an extra Sb atom in porous organosilicate glass (SiCOH) with two methyl groups to three Si (charge 0, mean over cells' lowest sites) was studied in r²SCAN (remark: this method missed its lab check; the glass is a bond-switching model), where its distance between Sb and the closest atom equals 2.02 Å.
Sb interstitial in a-Si2N2O (q = +3, ensemble mean over amorphous models, lowest-energy site in each) was studied in r²SCAN (remark: this method missed its lab check; a learned potential made the glass; the guest binds to a flaw of the glass in some cells), where its distance between Sb and the closest atom equals 1.99 Å.
Within r²SCAN, Sb interstitial in a-InGaZnO4 (q = +5, ensemble mean over amorphous models, lowest-energy site in each) (remark: this method missed its lab check; a learned potential made the glass) is found to have a distance between Sb and the closest atom of 1.94 Å.
Sb on Al's site at the antiphase boundary on (110) in AlAs (F-43m) (after sliding sideways from the ideal structure, charge 0) was studied in r²SCAN, where its nearest-neighbor distance of Sb on the site nearest the fault plane equals 2.638 Å, its shortest interatomic distance to Sb at a site far from the fault equals 2.745 Å and its defect relaxation volume away from the fault, in the bulk-like region equals 18.7 Å3.
Within r²SCAN, Sb interstitial in a-Si3N4 (q = +3, ensemble mean over amorphous models, lowest-energy site in each) (remark: this method missed its lab check; a learned potential made the glass; the guest binds to a flaw of the glass in some cells) is found to have a distance between Sb and the closest atom of 2.09 Å.
one excess Sb atom in hydrogenated a-SiCN at 39 at.% H (q = 0, ensemble mean over amorphous models, lowest-energy site in each) was studied in r²SCAN (remark: this method missed its lab check; the glass is a bond-switching model), where its distance between Sb and the closest atom equals 2.19 Å.